DFT results

MgB$_{2}$C$_{2}$ [Cmce]
functional: r²SCAN
shear modulus: 112 GPa
Young's modulus: 274 GPa

KBe$_{4}$P$_{3}$ [P$\bar{4}$3m]
functional: r²SCAN
shear modulus: 24 GPa
Young's modulus: 63 GPa